First-principles data

compound & system & functional & remark & lattice thermal conductivity at 300 K (with only the defect's force-constant change, as if it had no mass) [W/(m K)] \\
\hline
tetragonal GeO$_2$ & Mg at an interstitial site, charge state +2, free-carrier scattering neglected, defect concentration 1 × 10²⁰ cm⁻³, directionally averaged & PBEsol (partly with r2SCAN force constants) + T-matrix and Boltzmann transport & the same calculation in r2SCAN missed its lab check on dopants that give free carriers; the defect's scattering is probably a little low & 29.5 \\